Simulation summary

Crystal; Case; Theory; Remark; Result
the reaction Ru(cymene)(chd)* → Ru(cyclo[C(CH(CH2)(CH3))CHCHC(CH3)CHCH])(chd)* + H* on Ru(10-15); chd: 1,3-cyclohexadiene, cymene: p-cymene; harmonic transition-state theory on RPBE//rev-vdW-DF2; an adsorbate's ring lies on the surface, and has nearly left its metal; "log10 of the forward rate coefficient in s⁻¹ at 200 °C 3.0; log10 of the forward rate coefficient in s⁻¹ at 300 °C 4.6; log10 of the forward rate coefficient in s⁻¹ at 400 °C 5.8; log10 of the reverse rate coefficient in s⁻¹ per surface site at 300 °C, for unit coverages of the reacting species 6.6"
step Rh(C8H12)* + O* → Rh(cyclo-CCH2CH2CHCHCH2CH2CH)* + OH* on Rh(100); cod: 1,5-cyclooctadiene; harmonic transition-state theory on r²SCAN+rVV10//rev-vdW-DF2; the same calculation in rev-vdW-DF2 missed its lab check on barriers; "log10 of the forward reaction rate per site in s⁻¹ at unit coverages and 200 °C 5.6; log10 of the forward reaction rate per site in s⁻¹ at unit coverages and 300 °C 6.7; log10 of the forward reaction rate per site in s⁻¹ at unit coverages and 400 °C 7.5; log10 of the reverse rate coefficient in s⁻¹ per surface site at 300 °C, for unit coverages of the reacting species 4.0"
elementary step CH2OH* + * → CH2* + OH* on Ir(100); -; harmonic transition-state theory on RPBE//rev-vdW-DF2; -; "log10 of the forward rate coefficient in s⁻¹ at 200 °C 5.4; log10 of the forward rate coefficient in s⁻¹ at 300 °C 6.7; log10 of the forward rate coefficient in s⁻¹ at 400 °C 7.7; log10 of the reverse rate coefficient in s⁻¹ per surface site at 300 °C, for unit coverages of the reacting species 1.7"
MoF6* dissociation to MoF5* + F* on O/Mo(321) with 10.8 O atoms/nm²; 1.11 nm² cell; harmonic transition-state theory on rev-vdW-DF2; "this method missed its lab check on clean surfaces' barriers; the layer rearranges into a higher form than its reference, and a lower one may exist; it may split as it lands; may be too fast, as any rise to the separated fragments isn't counted; further bonds break past the saddle"; "log10 of the forward rate coefficient in s⁻¹ at 200 °C 9.4; log10 of the forward rate coefficient in s⁻¹ at 300 °C 9.9; log10 of the forward rate coefficient in s⁻¹ at 400 °C 10.3"